Relaxed structures from a DFT study of interstitial F in InAl3As4 (P-43m)

They can include metastable forms and reference structures, such as a clean host or a free molecule. Learned potentials proposed many of the starting structures, and made any amorphous part.

A periodic cell (Al18As24FIn6, charge -1), relaxed in HSE06:
49
Lattice="-5.7807 -5.7807 5.7807 -5.7807 5.7807 5.7807 -5.7807 0 -11.5614" pbc="T T T"
As -7.337 1.466 -7.29
As -9.963 -1.632 -7.208
In -5.736 -0.038 -5.885
Al -8.7 2.847 -5.787
Al -8.517 -3.146 -5.549
As -10.314 -4.285 -4.295
As -7.252 -1.426 -4.295
As -10.101 1.479 -4.299
Al -11.673 -2.876 -2.881
Al -5.82 -2.901 -2.918
Al -8.677 0.011 -2.918
Al -2.916 -0.014 -2.92
Al -11.537 2.912 -2.893
Al -5.803 2.851 -2.914
As -10.037 -1.553 -1.561
As -13.043 1.473 -1.577
As -9.954 4.349 -1.642
As -4.276 -1.532 -1.525
As -7.301 1.491 -1.499
As -7.271 -4.263 -1.44
In -11.547 -0.054 -0.065
Al -8.721 2.909 -0.052
Al -8.679 -2.895 0.014
In -5.793 -0.038 -0.026
As -13.053 -1.573 1.45
F -13.315 1.406 1.417
As -10.083 -4.303 1.471
As -7.29 -1.507 1.516
As -10.072 1.492 1.463
As -4.303 1.467 1.491
As -7.31 4.245 1.491
Al -14.307 0.235 2.63
Al -5.761 -2.869 2.918
Al -2.946 -0.061 2.906
Al -8.684 0.014 2.868
Al -5.797 2.868 2.88
As -7.326 -4.275 4.232
As -10.078 -1.518 4.244
As -7.279 1.472 4.284
As -4.291 4.269 4.265
In -5.743 -0.08 5.728
In -5.883 5.728 5.722
Al -8.706 -2.911 5.765
In -11.578 -0.04 5.779
Al -8.687 2.859 5.774
As -7.335 -1.489 7.246
As -10.102 1.493 7.269
As -7.321 4.241 7.28
Al -8.697 0.011 8.639

A periodic cell (Al18As24FIn6, charge +1), relaxed in DD-RSH-CAM with forces of up to 0.17 eV/Å left:
49
Lattice="-5.7807 -5.7807 5.7807 -5.7807 5.7807 5.7807 -5.7807 0 -11.5614" pbc="T T T"
As -7.27 -1.488 -10.036
As -7.286 1.511 -7.312
Al -8.556 -2.762 -5.897
In -5.767 0.011 -5.807
Al -8.659 2.889 -5.78
As -10.451 -3.842 -4.712
As -7.259 -1.485 -4.269
As -10.042 1.513 -4.286
F -9.676 -5.136 -3.528
Al -11.714 -2.71 -2.873
Al -8.667 0.012 -2.901
Al -2.922 -0.012 -2.935
Al -11.523 2.89 -2.893
Al -5.756 2.858 -2.891
As -7.262 -4.262 -1.49
As -15.815 -1.489 -1.505
As -10.05 -1.505 -1.53
As -4.27 -1.502 -1.512
As -13.042 1.5 -1.525
As -7.282 1.498 -1.509
As -10.042 4.168 -1.397
In -0.155 -0.038 -0.167
Al -8.681 -2.894 -0.005
In -11.529 0.009 0.002
In -5.776 -0.001 -0.016
Al -8.631 2.821 0.072
As -10.057 -4.283 1.477
As -13.005 -1.547 1.484
As -7.311 -1.477 1.477
As -10.047 1.473 1.543
As -4.288 1.515 1.496
As -7.269 4.286 1.507
Al -5.824 -2.861 2.852
Al -8.664 -0.009 2.917
Al -2.905 0.029 2.863
Al -11.54 2.884 2.885
Al -5.77 2.91 2.888
Al -14.256 -0.246 3.12
As -7.381 -4.223 4.194
As -4.317 -1.472 4.242
As -10.075 -1.501 4.269
As -7.284 1.534 4.264
Al -8.718 -2.875 5.771
In -11.539 0.011 5.794
In -5.79 0.049 5.772
Al -8.658 2.913 5.776
As -7.384 -1.404 7.24
As -10.075 1.566 7.278
Al -8.731 0.073 8.667

A periodic cell (Al18As24FIn6, net moment 1 μB), relaxed in DD-RSH-CAM with forces of up to 0.23 eV/Å left:
49
Lattice="-5.7807 -5.7807 5.7807 -5.7807 5.7807 5.7807 -5.7807 0 -11.5614" pbc="T T T"
As -7.264 -1.475 -10.054
As -7.283 1.538 -7.301
Al -8.616 -2.686 -5.888
In -11.549 0.056 -5.779
In -5.761 0.057 -5.787
Al -8.633 2.928 -5.755
As -10.428 -3.683 -4.64
As -7.267 -1.427 -4.271
As -10.046 1.556 -4.268
Al -5.819 -2.884 -2.894
Al -2.884 -0.017 -2.893
Al -8.667 0.054 -2.884
Al -11.543 2.921 -2.86
Al -11.674 -2.685 -2.827
As -7.432 -4.304 -1.645
As -15.815 -1.456 -1.474
As -4.294 -1.506 -1.505
As -10.054 -1.43 -1.484
As -13.095 1.543 -1.504
As -7.267 1.525 -1.485
As -10.061 4.146 -1.315
Al -8.686 -2.886 -0.034
In -5.766 0.017 0.008
In -11.562 0.07 0.02
Al -8.624 2.829 0.124
As -9.993 -4.296 1.497
As -12.871 -1.621 1.5
As -7.309 -1.484 1.473
As -4.274 1.567 1.482
As -7.238 4.302 1.522
As -10.058 1.494 1.584
F -15.588 -0.379 1.761
Al -2.876 0.075 2.824
Al -11.446 -2.952 2.93
Al -5.821 -2.848 2.875
Al -8.66 -0.004 2.918
Al -5.744 2.934 2.915
Al -14.393 -0.403 2.952
As -7.332 -4.243 4.245
As -4.297 -1.391 4.184
As -10.047 -1.473 4.306
As -7.28 1.544 4.267
In -11.631 0.059 5.707
In -5.792 -5.725 5.771
Al -8.66 -2.84 5.785
Al -8.665 2.924 5.782
As -10.127 1.564 7.24
As -7.359 -1.367 7.284
Al -8.759 0.096 8.664

A periodic cell (Al18As24FIn6, charge -1), relaxed in DD-RSH-CAM with forces of up to 0.29 eV/Å left:
49
Lattice="-5.7807 -5.7807 5.7807 -5.7807 5.7807 5.7807 -5.7807 0 -11.5614" pbc="T T T"
As -7.341 1.468 -7.293
As -9.953 -1.641 -7.206
In -5.733 -0.04 -5.888
Al -8.702 2.847 -5.787
Al -8.513 -3.151 -5.545
As -10.313 -4.282 -4.292
As -7.256 -1.428 -4.292
As -10.1 1.482 -4.295
Al -11.674 -2.874 -2.879
Al -5.822 -2.902 -2.919
Al -8.678 0.011 -2.917
Al -2.917 -0.014 -2.92
Al -11.536 2.915 -2.892
Al -5.804 2.851 -2.914
As -9.944 4.35 -1.651
As -10.036 -1.553 -1.562
As -13.046 1.478 -1.58
As -4.274 -1.537 -1.53
As -7.305 1.494 -1.501
As -7.275 -4.259 -1.443
In -11.552 -0.051 -0.062
Al -8.723 2.911 -0.053
Al -8.68 -2.894 0.015
In -5.793 -0.039 -0.026
F -13.315 1.405 1.415
As -10.082 -4.3 1.473
As -13.057 -1.576 1.453
As -7.293 -1.511 1.521
As -10.071 1.496 1.466
As -4.299 1.469 1.495
As -7.315 4.241 1.494
Al -14.302 0.239 2.625
Al -5.759 -2.867 2.92
Al -2.947 -0.063 2.908
Al -8.684 0.016 2.867
Al -5.797 2.868 2.88
As -7.329 -4.271 4.227
As -10.074 -1.522 4.24
As -7.281 1.474 4.282
As -4.286 4.265 4.261
In -5.741 -0.083 5.727
In -5.883 5.726 5.72
Al -8.706 -2.911 5.765
In -11.579 -0.042 5.778
Al -8.688 2.859 5.774
As -7.339 -1.492 7.249
As -10.1 1.497 7.271
As -7.325 4.237 7.285
Al -8.698 0.012 8.639
